With LAK on r2SCAN geometries, we obtain for an H atom (of a hydroxyl; nearest O at 1.000 and 1.62 Å; its O has Ga at 1.94 Å (which has 4 O), Zn at 1.98 Å (4 O)) at interstitial H (charge -1; as a hydroxyl; nearest metals Ga at 2.3 Å, Zn at 2.4 Å, Zn at 2.7 Å, Ga at 2.8 Å and In at 2.9 Å) in low-density amorphous InGaZnO4 (5.53 g/cm³) (remark: such values missed their lab check, which had only other elements; a learned potential made the glass; metals trap two of the electrons, and in HSE06 such forms are almost never as stable as charge +1) a ²H QCC (C_Q) of 0.187 MHz and an electric-field-gradient (EFG) asymmetry η of 0.18.